Within DFT (r2SCAN), UOTe (uranium oxytelluride) (P4/nmm) (remark: doubtful: the cells may be in different spin or electronic states, so their differences needn't come from the stated change) is found to have a density of electronic states g(E) within roughly 0.4 eV on either side of the Fermi level of 1.047 states/eV per atom and a spin polarisation near the Fermi level of 92.75 %. IrWO5 (Pm) was studied in optB88-vdW, where its density of electronic states g(E) within roughly 0.4 eV on either side of the Fermi level equals 0.267 states/eV per atom. Within sX-LDA, Sc3RhIn3Sn2 (P31m) is found to have a density of electronic states g(E) within roughly 0.4 eV on either side of the Fermi level of 0.405 states/eV per atom. Within DFT (PBEsol), ZrTi$_{3}$N$_{4}$ (Cmmm) is found to have a density of electronic states g(E) within roughly 0.4 eV on either side of the Fermi level of 0.405 states/eV per atom. V$_{6}$Cr$_{2}$Mo$_{3}$In (Immm) was studied in DFT (r2SCAN), where its density of electronic states g(E) within roughly 0.4 eV on either side of the Fermi level equals 0.777 states/eV per atom and its enthalpy of mixing ΔH$_{mix}$ from the Immm end members V$_{6}$Cr$_{5}$In and V$_{6}$Mo$_{5}$In equals 5.942 meV atom⁻¹. A neutral arsenic antisite on the antimony site (AsSb) (site 1 of 3) in Ga$_{5}$As$_{2}$Sb$_{3}$ (Cm) (30-atom supercell) was studied in DFT (PBEsol) (remark: doubtful: it relaxed to a cell whose proportions differ from the given one's by over 8%), where its density of electronic states g(E) within roughly 0.4 eV on either side of the Fermi level equals 0.043 states/eV per atom. Ti$_{11}$SbAl$_{4}$C$_{8}$ (Aem2) (dopants far apart) was studied in DFT (LDA), where its density of electronic states g(E) within roughly 0.4 eV on either side of the Fermi level equals 0.372 states/eV per atom. Within GAM, RbIn$_{4}$ (I4/mmm) is found to have a density of electronic states g(E) within roughly 0.4 eV on either side of the Fermi level of 0.368 states/eV per atom. Within DFT (r2SCAN), WMoRh2Co4 (Amm2) is found to have a density of electronic states g(E) within roughly 0.4 eV on either side of the Fermi level of 0.636 states/eV per atom, a spin polarisation near the Fermi level of -4.20 % and a largest on-site spin moment of 1.269 μB. Cobalt at the ruthenium position (CoRu) in RuCuAl$_{3}$ (I4mm) (1 of 5 replaced) was studied in DFT (PBEsol), where its density of electronic states g(E) within roughly 0.4 eV on either side of the Fermi level equals 0.321 states/eV per atom, its spin polarisation near the Fermi level equals 5.64 %, its total spin moment m$_{s}$ of the cell equals 1.425 μB and its largest on-site spin moment equals 0.864 μB. Within HSE12s, arsenic at the silicon position (AsSi) (site 2 of 2) in Ti$_{5}$Si$_{4}$ (P4$_{1}$2$_{1}$2) (1 of 16 replaced) is found to have a density of electronic states g(E) within roughly 0.4 eV on either side of the Fermi level of 0.441 states/eV per atom. Within r2SCAN+D4, ThSiSe (I4/mmm) (remark: doubtful) is found to have a density of electronic states g(E) within roughly 0.4 eV on either side of the Fermi level of 0.159 states/eV per atom. Within hybrid DFT (HSE06), tantalum at the titanium position (TaTi) in Ti$_{4}$CrGa$_{3}$ (I4/mmm) (1 of 16 replaced) is found to have a density of electronic states g(E) within roughly 0.4 eV on either side of the Fermi level of 0.484 states/eV per atom. Selenium at the sulfur position (SeS) in Ag$_{2}$CuSbS$_{4}$ (I$\bar{4}$2m) (1 of 16 replaced) was studied in DFT (r2SCAN) (remark: doubtful: the average over energy may be far from the value at the Fermi level itself, and can even change the other way), where its density of electronic states g(E) within roughly 0.4 eV on either side of the Fermi level equals 0.186 states/eV per atom. Within AM05, Ag$_{2}$Au$_{6}$Al (Immm) is found to have a density of electronic states g(E) within roughly 0.4 eV on either side of the Fermi level of 0.314 states/eV per atom. The neutral chromium vacancy (VCr) in CeCr$_{4}$Mn$_{3}$O$_{12}$ (Im$\bar{3}$) (40-atom supercell) was studied in DFT (r2SCAN) (remark: not the ground state), where its density of electronic states g(E) within roughly 0.4 eV on either side of the Fermi level equals 0.315 states/eV per atom, its spin polarisation near the Fermi level equals 97.80 %, its total spin moment m$_{s}$ of the cell equals 44 μB and its largest on-site spin moment equals 3.803 μB.